{"formula": "monoclinic O2Zr", "case": "Ta_Zr–Ca_Zr center, charge 0, spin 1/2, about C1 symmetry, nucleus: O with 3 Zr at 2.06 to 2.23 Å, 2.61 Å from the atom with the most spin", "xc": "r²SCAN on HSE06 geometries", "remark": "this charge is never the stable one; in a test radical the isotropic part was over 25% off the all-electron value", "¹⁷O isotropic hyperfine coupling constant [MHz]": -19.6, "anisotropic part b of the ¹⁷O hyperfine interaction (A∥ = a_iso + 2b) [MHz]": -15.4}
{"formula": "Ta5N6", "sg": "P63/mcm", "case": "C migration by the interstitial mechanism, at rest C takes a site of N and pushes that atom out, at the highest saddle for diffusion in three dimensions, C next to 3 N and 4 Ta", "xc": "r2SCAN", "remark": "the real crystal is probably full of vacancies, unlike this ideal one", "lower C vibrational frequency ħω normal to the jump path in a rigid host lattice [meV]": 100, "ħω of C (stiffer of two modes perpendicular to the path, fixed host) [meV]": 117}
{"formula": "wurtzite GaN", "sg": "#186", "case": "Ni_Ga, charge state -1, 2 unpaired electrons, free-carrier scattering neglected, defect concentration 1 × 10²⁰ cm⁻³", "xc": "HSE06 (partly with r²SCAN force constants) + T-matrix and Boltzmann transport", "remark": "the same calculation in r2SCAN missed its lab check on dopants that give free carriers; leaves out scattering by the defect's spin or reorientation; from a small supercell, whose images affect the defect strongly", "average inverse relaxation time for phonon-defect scattering at 1 THz (mass term only) [ns⁻¹]": 0.0011, "average inverse relaxation time for phonon-defect scattering at 1.5 THz (mass term only) [ns⁻¹]": 0.0056, "average inverse relaxation time for phonon-defect scattering at 2 THz (mass term only) [ns⁻¹]": 0.018, "average inverse relaxation time for phonon-defect scattering at 3 THz (mass term only) [ns⁻¹]": 0.11, "average inverse relaxation time for phonon-defect scattering at 4 THz (mass term only) [ns⁻¹]": 0.52, "average inverse relaxation time for phonon-defect scattering at 6 THz (mass term only) [ns⁻¹]": 3.9}
{"formula": "the reaction Si2H6* → SiH3SiH2* + H* on Ru(10-15) precovered with 8.9 O per nm²", "case": "1.35 nm² cell", "xc": "rev-vdW-DF2", "remark": "the search may have missed a lower arrangement of the layer; the barrier may be too low, as DFT didn't follow the whole path", "dTS(Si-H), breaking bond [Å]": 2.32, "magnitude of the TS imaginary frequency with the slab atoms held fixed [cm⁻¹]": 232, "q_ads(TS), net Bader charge [e]": 0.40, "E_ZPE(TS) − E_ZPE(IS) [eV]": -0.03}
{"formula": "reactant adduct of the vapor-phase abstraction step RhH(PF3)4 + CH3 → Rh(PF3)4 + CH4", "case": "spin doublet", "xc": "PW6B95-D3(BJ)//ωB97X-D3(BJ)", "remark": "not checked against measurements", "enthalpy change from the free reactants at 298 K [kJ mol⁻¹]": -13.0}
{"formula": "orthorhombic N2OSi2", "sg": "#36", "case": "Mn_Si, net spin moment: 3 μB for charge 0, 4 μB for charge -1", "xc": "HISS", "remark": "such values missed their lab check", "structural relaxation energy of the q = 0 state from the atomic positions of the q = -1 state [eV]": 0.97, "Huang–Rhys factor for lattice relaxation after the charge-state change -1 → 0, evaluated in charge state 0": 15, "ħΩ (charge 0, 0/-1 configuration coordinate) [meV]": 56, "structural relaxation energy of the q = -1 state from the atomic positions of the q = 0 state [eV]": 1.08, "Huang–Rhys factor for lattice relaxation after the charge-state change 0 → -1, evaluated in charge state -1": 17, "ħΩ (charge -1, 0/-1 configuration coordinate) [meV]": 54}
{"formula": "the gas-phase abstraction MoHCp(CO)3 + O → MoCp(CO)3 + OH", "xc": "r²SCAN-D4//ωB97X-D3(BJ)", "remark": "the same calculation in ωB97M-V missed its lab check on transition metals' reaction enthalpies", "298 K reaction enthalpy [kJ mol⁻¹]": -153.9}
{"formula": "Au(001) top electrode / P4mm BaTiO3(001) / SrO-terminated SrRuO3(001) bottom electrode stack under short-circuit conditions", "case": "17 cation planes, TiO2-terminated, cubic perovskite SrRuO3 and fcc Au electrodes strained to the film, abrupt single-domain model, P down after spontaneous switching from P up", "xc": "TASK on r²SCAN+rVV10 geometries", "remark": "the same calculation in HSE06 missed its lab check; sensitive to the k-mesh; a band edge is near the Fermi level in r2SCAN+rVV10, so carriers may spill into the film", "Schottky barrier for electrons ΦBn (P away from the contact) [eV]": 0.31, "electron Schottky barrier height with polarization pointing toward the interface [eV]": 0.27, "depth of the valence-band maximum below the electrode Fermi level (P away from the interface) [eV]": 2.32, "hole SBH at the interface on the head side of the polarization vector [eV]": 2.35}
{"formula": "the aqueous cleavage of the Si-N bond of Si(NHSiH3)(NH2)2-NHSiH3 (a cluster model of silicon nitride) by OH⁻ with N(CH3)4⁺", "case": "3 further explicit waters, etchant at 1 mol/L, its parts already together, associative path", "xc": "PBE0-D3(BJ)/SMD//B3LYP-D4", "remark": "this method missed its lab check; the change with temperature is unreliable; ωB97M-V's Si-N barriers are far below those from measured etch rates", "common logarithm of the transition-state theory (TST) rate per bond per second with 1 molar pre-associated etchant at 80 °C": 3.5}
{"formula": "gaseous Lu(C5Me5)2(allyl)", "case": "from the I-4 crystal, 4 f.u. per primitive cell", "xc": "rev-vdW-DF2", "electric dipole moment [D]": 1.49, "average Lu-C bond distance [Å]": 2.584}
{"formula": "SiH2(NHtBu)2 adsorbed on bare Cu2O(111)", "case": "coverage 0.81 per nm², reacted: split into SiC8H21N2 (on Cu and O) and OH (with O from the surface, unbound), 1 Si-H bond opened", "xc": "ωB97M-V//r²SCAN+rVV10", "remark": "not checked against measurements; other products may be lower", "adsorption energy of the reacted state relative to the gas-phase molecule (negative if exothermic) [eV]": -2.68}
{"formula": "threefold-coordinated Si atom with one dangling bond and three O neighbours, near the interface between SiO2 and Si(110)", "case": "4.3 Å into the amorphous SiO2 from interface 2, total charge 0, reaction: Si-H + HF → Si-F + H2", "xc": "r2SCAN", "remark": "one path at one site in one model; not checked against measurements", "ΔETS relative to a lone neutral passivated DB and HF gas [eV]": 1.25, "relative energy of the final state (zero = neutral passivated site alone + HF gas) [eV]": -1.34, "ΔE_rxn (separated reactants → separated products) [eV]": -1.45}
{"formula": "second transition state for cleavage of the Si–N bond in the SiCN cluster model Si(CH3)(NH2)2-NHSiH3 by H2PO4⁻ in water", "case": "3 further explicit waters, etchant at 1 mol/L, associative path; at this point: H transfer", "xc": "B3LYP-D4/C-PCM", "Si(central)–N(leaving) bond length [Å]": 1.910, "imaginary frequency magnitude [cm⁻¹]": 706}
{"formula": "β-Ga2O3 (C2/m) with S on 1.11% of the O sites (6.3×10²⁰ cm⁻³)", "case": "periodic array of neutral dopants, site beside 3 Ga (1 of them tetrahedral), at the undoped r2SCAN lattice, no spin-orbit coupling", "xc": "LAK on r²SCAN geometries", "remark": "not checked against measurements", "calculated S p gap-level centroid, E − E_VBM [eV]": 0.31, "calculated lowest energy of the S-derived p level in the gap, relative to the valence band maximum [eV]": 0.18, "calculated top of the S p level in the gap, above the valence band edge [eV]": 0.43, "fractional occupation of the S p impurity level within the gap [%]": 100, "S share of the in-gap S p level [%]": 29}
{"formula": "loss of one H atom from adsorbed CH3CH(CH3)OH to the Rh(111) surface, leaving CH3C(CH3)OH* and H*, at a PF3 precoverage of 3.0 per nm²", "case": "simulation cell of 1.01 nm² in the surface plane", "xc": "harmonic transition-state theory on rev-vdW-DF2", "remark": "this method missed its lab check on clean surfaces' barriers; any barrier to entering the layer is left out; may be too fast, as any rise to the separated fragments isn't counted", "log10 of the unblocked reaction probability per gas-surface encounter at 300 °C (no blocking by the layer)": -1.7}
{"formula": "amorphous In-Zn oxide (In:Zn = 1:2)", "case": "O atom (bonded to 2 In and 2 Zn at 1.93 to 2.26 Å), defect-free, quenched sample 5", "xc": "HSE06 on r²SCAN geometries", "remark": "such values missed their lab check; a learned potential made the glass", "¹⁷O NMR quadrupolar coupling parameter C_Q [MHz]": 2.84}
{"formula": "a-InGaZnO (In:Ga:Zn = 3:1:2)", "case": "In atom (bonded to 5 O and 1 H; to 6 O without the defect; 2.14 Å from the defect) at an O vacancy holding two H (charge 0; as two H on metals; the missing O was bonded to 4 In; nearest metals In at 2.1 Å, In at 2.2 Å, In at 2.5 Å, In at 2.5 Å and Ga at 3.6 Å)", "xc": "r2SCAN", "remark": "not checked against measurements; a learned potential made the glass; with the core hole its sign may differ", "initial-state ΔBE(In 1s) vs. the In mean in the defect-free film [eV]": 0.35, "initial-state contribution to the In 1s binding energy shift, referenced to the same atom with no defect present [eV]": 0.29}
{"formula": "HfAl2O5 in non-crystalline form", "case": "one triplet O2 molecule, solute at rest in its lowest-energy site in one amorphous cell, centred 0.75 Å from the nearest atom of the solute-free host, minimum solute–host separation r(O–Al) = 2.02 Å", "xc": "r²SCAN+rVV10", "remark": "a learned potential made the glass; bonds of the glass change; the search can miss sites where the gas takes an electron or reacts; the gas is partly an ion, which semilocal DFT favours; some of the gas's spin passes to the glass", "harmonic vibrational frequency of the guest's highest mode with the glass atoms frozen [cm⁻¹]": 1160, "2nd highest harmonic frequency from the guest-only partial Hessian [cm⁻¹]": 500, "3rd highest harmonic frequency of the guest (host atoms fixed) [cm⁻¹]": 340, "rigid-host harmonic frequency ω of guest mode 4 (in descending order of frequency) [cm⁻¹]": 300, "rigid-host harmonic frequency ω of guest mode 5 (in descending order of frequency) [cm⁻¹]": 240, "rigid-host harmonic frequency ω of guest mode 6 (in descending order of frequency) [cm⁻¹]": 210}
{"formula": "a 4-layer stack of MoS2 in AbA BaB AcA CaC stacking", "case": "sites lettered from the bottom, anions in capitals", "xc": "optB86b-vdW", "remark": "not checked against measurements; this method probably binds layers somewhat too strongly", "binding energy per interface between layers [meV/Å^2]": 25.30}
{"formula": "the second intermediate in the aqueous cleavage of the Si-Ge bond of SiH(GeH3)2-GeH3 (a cluster model of SiGe) by NH2O⁻", "case": "3 further explicit waters, etchant at 1 mol/L, associative path; at this point: with the bond broken and a new group on the center", "xc": "B3LYP-D4/C-PCM", "Si(central)–Ge(leaving) bond length [Å]": 3.157, "Si–O distance to the incoming group [Å]": 1.729, "angle subtended at the central atom by the added group and the leaving group [°]": 164}
{"formula": "reconstructed OH-terminated amorphous SiO2 after addition of HF at 4.1 per nm²", "case": "recoil ejection of H2O from the surface, centre-of-mass kick of 1.048 eV on H2O away from the surface along its normal, no covalent bonding to the surface, H uppermost, 1.45 nm² cell, 0 K, single run", "xc": "r²SCAN molecular dynamics", "remark": "may be off, as the trajectory didn't conserve energy well; a learned potential made the glass", "atomic-sphere magnetic moment of the H2O group at t = 16.3 fs [Bohr magnetons]": 0.00, "atomic-sphere magnetic moment of the H2O group at t = 32.8 fs [Bohr magnetons]": 0.00, "atomic-sphere magnetic moment of the H2O group at t = 50.8 fs [Bohr magnetons]": 0.00, "atomic-sphere magnetic moment of the H2O group at t = 70.3 fs [Bohr magnetons]": 0.00, "atomic-sphere magnetic moment of the H2O group at t = 92.8 fs [Bohr magnetons]": 0.00, "atomic-sphere magnetic moment of the H2O group at t = 118.3 fs [Bohr magnetons]": 0.00}
{"formula": "amorphous InGaO_x (In/Ga = 1/2)", "case": "Ga atom (bonded to 5 O; to 4 O without the defect; 2.56 Å from the defect) at interstitial H (charge -1; as a hydroxyl; nearest metals Ga at 2.5 Å, Ga at 2.6 Å, In at 2.6 Å, Ga at 2.8 Å and In at 2.8 Å)", "xc": "r2SCAN", "remark": "such values missed their lab check; a learned potential made the glass; metals trap two of the electrons, and in HSE06 such forms are almost never as stable as charge +1; includes a lasting rearrangement of the glass", "⁷¹Ga quadrupole coupling C_Q (eQV_zz/h) [MHz]": -24.1, "η (EFG)": 0.21}
{"formula": "V_As near the Al2O3/In0.5Ga0.5As(110) interface", "case": "9.1 Å into the In0.5Ga0.5As from interface 2, the lower (110) face of In0.5Ga0.5As against Al2O3, at a site bonded to 2 Ga + 2 In, Fermi level at the VBM of In0.5Ga0.5As, against grey As", "xc": "HSE06", "remark": "one site in one model; not checked against measurements", "ΔEf, charge state +3 [eV]": 2.74, "ΔEf, charge state +2 [eV]": 2.80, "ΔEf, charge state +1 [eV]": 2.26, "ΔEf, charge state 0 [eV]": 3.07, "ΔEf, charge state -1 [eV]": 3.56, "ΔEf, charge state -2 [eV]": 4.76}
{"formula": "SiCl4 adsorbed on Si-terminated tetragonal MoSi2(112) precovered with 3.6 (Cp) per nm²", "case": "simulation cell of 1.65 nm² in the surface plane", "xc": "RPBE//rev-vdW-DF2", "remark": "the same calculation in rev-vdW-DF2 missed its lab check on clean surfaces; the search may have missed a lower arrangement of the layer", "chemisorption or physisorption energy (negative if bound) [eV]": 0.25}